Simulation summary

| Crystal | Space group | Case | Functional | Remark | Formation energy from the elements [eV/atom] |
|---|---|---|---|---|---|
| KNaLiLaI6 | R3 | - | optPBE-vdW | - | -1.7 |
| Cu4CoSi2S7 | C2 | - | PBEsol | not the ground state | -0.5 |
| PuBr3 | Cmcm | two-dimensional structure, 1L | PET-OMat-S (machine-learned potential) | doubtful: it includes the strain energy of another functional's geometry | -1.8 |
| K4AuCuP2 | C2/m | - | SCAN | doubtful: it includes the strain energy of another functional's geometry | -0.5 |
| HfZrTi2Te8 | C2/m | - | PET-OMat-S (machine-learned potential) | doubtful: it includes the strain energy of another functional's geometry | -0.8 |
| In3Ga3Se4Te2 | Cm | two-dimensional structure, 1L | rev-vdW-DF2 | - | -0.4 |
| CoPtNi2 | P4/mmm | - | r²SCAN | doubtful: it includes the strain energy of another functional's geometry | -0.1 |
| Hf3TiCr2Si4 | Amm2 | - | HSE06 | - | -0.5 |